Simulation summary

DFT (PBEsol) gives lithium fluoride in No. 225 a thermal pressure coefficient at 300 K (PBEsol) of 7.45 MPa/K. r2SCAN+rVV10 gives Ra₂OI₂ in No. 8 an E_f of -2.3 eV/atom. r2SCAN meta-GGA predicts that CmAu2Ge2 in P21/m has a G of 29 GPa and a Young's modulus of 79 GPa. DFT (PBE) gives nickel beryllide in No. 221 an E_f of -0.5 eV/atom. r2SCAN+U predicts that Na2CrReO6 in Fm-3m has a cell volume per atom of 11 Å^3/atom. r2SCAN+rVV10 gives the Mg-Pd-In compound MgPdIn in No. 127 a net magnetic moment μ of 0.0 μB per atom. r2SCAN+U+rVV10 gives Fe₂OBr₄ in No. 12 a largest atomic magnetic moment of 3.47 Bohr magnetons, a magnetization of 0.00 T and an energy gain of the FM state over the most stable alternative spin configuration of -230 meV per magnetic atom. r2SCAN+rVV10 predicts that tantalum oxide trifluoride in No. 82 has a net magnetic moment μ of 0.0 μB per atom. r2SCAN meta-GGA predicts that Mg3Au in Pmmn has a net magnetic moment μ of 0.0 μB per atom. HSE06 hybrid DFT gives delafossite silver indium oxide a calculated E_gap of 1.6 eV. In the lab, it shows a band gap of 1.9 eV (α, delafossite). r2SCAN meta-GGA gives potassium molybdenum oxide (K₄MoO₄) in No. 2 an E_f of -1.8 eV/atom. r2SCAN+rVV10 gives rubidium rhenium bromide (Rb₂ReBr₆) in No. 225 a largest atomic magnetic moment of 1.97 Bohr magnetons, a magnetization of 0.00 T and an energy gain of the FM state over the most stable alternative spin configuration of -17 meV per magnetic atom. HSE06 hybrid DFT gives zinc aluminum telluride in No. 36 a calculated E_gap of 2.3 eV. r2SCAN meta-GGA predicts that UNiSi3 in Cmmm (no spin) has a cell volume per atom of 16 Å^3/atom. HSE06 hybrid DFT gives calcium magnesium cadmium phosphide (CaMgCdP₂) in No. 156 a net magnetic moment μ of 0.0 μB per atom. HSE06 hybrid DFT gives LAH in No. 82 a calculated minimum direct band gap of 6.96 eV.